Calculated properties

With r2SCAN+rVV10 with HSE06 band edges, we obtain for Te vacancy in rock-salt SrTe [Fm-3m] (remark: further charges may be stable) an emission linewidth at room temperature for electron capture by the +2 charge state of 0.34 eV.

Calculations on antisite Ca on the Li sublattice (CaLi) in LiCaYBr6 [#163] with r2SCAN+rVV10 with HSE06 band edges (remark: further charges may be stable) yield a PL FWHM (300 K, hole capture, initial charge 0) of 0.48 eV.

Calculations on W replacing Sb (WSb) in Li3Zn2SbO6 [#12] with r2SCAN with HSE06 band edges yield a PL FWHM (300 K, hole capture, initial charge 0) of 0.72 eV.

Calculations on the In vacancy (VIn) in InAlAs2 [#160] with r2SCAN+rVV10 with HSE06 band edges (remark: further charges may be stable) yield a PL FWHM (300 K, hole capture, initial charge 0) of 0.27 eV.

Calculations on Mg replacing Y (MgY) in Y4Ga2O9 [#14] (atomic position 4e: 0.27, 0.1, 0.8) with r2SCAN with HSE06 band edges yield an emission linewidth at room temperature for electron capture by the 0 charge state of 0.71 eV.

With r2SCAN+rVV10 with HSE06 band edges, we obtain for the Th vacancy (VTh) in Rb4Th2(P2Se6)3 [#2] (atomic position 2i: 0.19, 0.78, 0.28) (remark: further charges may be stable) an emission linewidth at room temperature for electron capture by the -1 charge state of 0.37 eV.

With r2SCAN with HSE06 band edges, we obtain for Li on Zn's site in MgZn2(AsO4)2 [P21/c] (remark: further charges may be stable) an emission linewidth at room temperature for electron capture by the 0 charge state of 0.73 eV.

Calculations on N on Al's site in InAl3N4 [Cm] (site 2a at 0.5 0 0.5) with r2SCAN with HSE06 band edges (remark: further charges may be stable) yield an emission linewidth at room temperature for electron capture by the +1 charge state of 0.54 eV.